Computed values

With revPBE, we obtain for the (001) surface plane of WGe2 (tungsten digermanide) (space group I4/mmm) (16.6 Å film) an electron work function of 4.38 eV.
Calculations on the (010) surface plane of Na2CuO2 (space group Immm) (6.8 Å film) with RPBE (remark: doubtful) yield an electron work function of 2.49 eV.
With PBE, we obtain for a slab model of the (100) surface of CaBGeP (about 8 Å thick (on the ordered crystal's own axes)) an electron work function of 3.66 eV.
With LDA, we obtain for a (100) film of Li2AgCd (about 11 Å thick ({110} on the underlying cubic axes)) an electron work function of 3.96 eV.